Ce_Al substitutional defect at the 180° DW on (11-20) in wz-AlN, armchair inversion domain boundary, charge state +1, one defect per 107 Å² of wall area | HSE06 on r2SCAN+rVV10 geometries (remark: not checked against measurements; uncorrected for its images' field, which can attract the wall) | binding energy of the defect to the domain wall, positive for attraction: 0.061 eV | energy difference between the two domains (absolute value): 0.000 eV
Hf_Al substitutional defect at the 180° DW on (10-10) in wz-AlN, IDB* (zigzag), biaxial (0001) strain of +4%, defect charge state +1, areal density on the wall 1/(94 Å²) | HSE06 on r2SCAN+rVV10 geometries (remark: not checked against measurements; uncorrected for its images' field, which can attract the wall) | binding energy of the defect to the domain wall, positive for attraction: 0.123 eV | energy difference between the two domains (absolute value): 0.000 eV
lanthanum replacing hafnium paired with a vacancy of oxygen at the 180-degree domain wall on (010) in polar orthorhombic (Pca21) Hf0.5Zr0.5O2, with the tetragonal pattern reversed and the polar layers in register, which is locally Pbca, cations ordered in planes that alternate along c, charge +1, defect at (0, 0, 0) and (-0.25, -0.25, -0.25) of the non-polar parent's cell, 3-fold O site, one defect per 53 Å² of wall | PBEsol on r2SCAN+rVV10 geometries (remark: not checked against measurements; uncorrected for its images' field, which can attract the wall) | binding energy of the defect to the domain wall, positive for attraction: -0.019 eV | energy difference between the two domains (absolute value): 1.195 eV
nitrogen substituted on the oxygen site at the 180° domain wall on (100) in ferroelectric Pca2_1 ZrO2, with the tetragonal pattern reversed and the polar layers in register, charge -1, defect at (0.25, 0.75, 0.25) of the non-polar parent's cell, 3-fold O site, one defect per 51 Å² of wall | PBEsol on r2SCAN+rVV10 geometries (remark: not checked against measurements; the wall slides freely from some places; uncorrected for its images' field, which can attract the wall) | binding energy of the defect to the domain wall, positive for attraction: 0.044 eV
hafnium substituted on the zirconium site at the 180° domain wall on (010) in ferroelectric Pca2_1 Hf0.5Zr0.5O2, defect in charge state 0 at (0.5, 0, 0.5) of the nonpolar parent phase's cell, one per 53 Å² of wall, cations ordered in alternate (001) layers, tetragonal pattern conserved, polar layers in registry | HSE06 on r2SCAN+rVV10 geometries (remark: not checked against measurements) | binding energy of the defect to the domain wall, positive for attraction: -0.002 eV | energy difference between the two domains (absolute value): 0.002 eV
zirconium substituted on the hafnium site at the 180° domain wall on (010) in ferroelectric Pca2_1 HfO2, Pbca-like wall, tetragonal mode reversed, polar layers in registry, charge state 0, defect at (0, 0, 0) in the nonpolar parent cell, one defect per 53 Å² of wall | HSE06 on r2SCAN+rVV10 geometries (remark: not checked against measurements) | binding energy of the defect to the domain wall, positive for attraction: 0.000 eV | energy difference between the two domains (absolute value): 0.000 eV
gadolinium substituted on the hafnium site at the 180° domain wall on (010) in ferroelectric Pca2_1 Hf0.5Zr0.5O2, for a defect in the -1 charge state at (0, 0, 0) of the nonpolar parent cell, one per 53 Å² of Pbca-like wall, tetragonal distortion inverted, polar layers in registry, cation layers alternating along c | r2SCAN on r2SCAN+rVV10 geometries (remark: not checked against measurements; uncorrected for its images' field, which can attract the wall) | binding energy of the defect to the domain wall, positive for attraction: 0.054 eV | energy difference between the two domains (absolute value): 0.000 eV
Sc in place of Al paired with Sc in place of Al at the 180° domain wall on (21-30) in wurtzite AlN, an IDB* with a kink every 2½ cells, whose step moves those kinks, charge 0, defect at (0.333, 0.667, 0) and (-0.333, 0.333, 0.5) of the non-polar parent's cell, one defect per 82 Å² of wall | HSE06 on r2SCAN+rVV10 geometries (remark: not checked against measurements) | binding energy of the defect to the domain wall, positive for attraction: 0.023 eV | energy difference between the two domains (absolute value): 0.000 eV
Gd in place of Zr at the 180° domain wall on (010) in polar orthorhombic (Pca21) ZrO2, with the tetragonal pattern kept and the polar layers in register, charge -1, defect at (0, 0, 0) of the non-polar parent's cell, one defect per 54 Å² of wall | r2SCAN+rVV10 (remark: not checked against measurements; the wall slides freely from some places; uncorrected for its images' field, which can attract the wall) | binding energy of the defect to the domain wall, positive for attraction: 0.177 eV
Sn_Al substitutional defect at the 180° DW on (10-10) in wz-AlN, zigzag-type IDB*, defect charge state +1, defect coverage of one per 93 Å² of wall | r2SCAN on r2SCAN+rVV10 geometries (remark: not checked against measurements; uncorrected for its images' field, which can attract the wall) | binding energy of the defect to the domain wall, positive for attraction: 0.015 eV | energy difference between the two domains (absolute value): 0.000 eV
Ga_Zn substitutional defect at the 180° DW on (10-10) in wz-ZnO, zigzag-type IDB*, defect charge state +1, defect coverage of one per 101 Å² of wall | r2SCAN+rVV10 (remark: not checked against measurements; uncorrected for its images' field, which can attract the wall) | binding energy of the defect to the domain wall, positive for attraction: 0.089 eV | energy difference between the two domains (absolute value): 0.000 eV
Fe_Ti–V_O at the 180° (100) DW in t-PbTiO3, with a and b clamped to SrTiO3, charge +1, defect at (0.5, 0.5, 0.5) and (0.5, 0, 0.5) of the non-polar parent's cell, one defect per 65 Å² of wall | r2SCAN on r2SCAN+rVV10 geometries (remark: not checked against measurements; uncorrected for its images' field, which can attract the wall) | binding energy of the defect to the domain wall, positive for attraction: 0.291 eV | energy difference between the two domains (absolute value): 0.001 eV